Simulation summary

According to DFT (PBEsol), RhCaRbF6 (F-43m, No. 216) has an energy of formation of -2.5 eV/atom.
According to rSCAN, BiPtBaO6 (P-31m, No. 162) (remark: doubtful: the average over energy may be far from the value at the Fermi level itself, and can even change the other way) has a density of states within about 0.4 eV of the Fermi level of 0.324 states/eV per atom.
According to WC, ScSiIO6 (P312, No. 149) has a hole mass (harmonic mean over directions) of 0.814 m_e.
According to DFT (PBEsol), Al2SSe2 (I41md, No. 109) ([110] axis strained uniaxially by -2.4%) has a volume of 27 Å³/atom.
At the r2SCAN meta-GGA level, ZnCu2Sc (P4/mmm, No. 123) shows a bulk modulus of 109 GPa.
At the r2SCAN+D3(BJ) level, C7H3ClN2O2 (P-1) (at 3 GPa) shows a calculated band gap of 2.7 eV.
At the HSE06 hybrid DFT level, BeCN2 (I-42d) (+1.5% biaxial strain in the (001) plane) shows a strain normal to the (001) plane of -0.786 %.
According to r2SCAN meta-GGA, Zn4RhY (F-43m, No. 216) has a calculated band gap of 0.4 eV.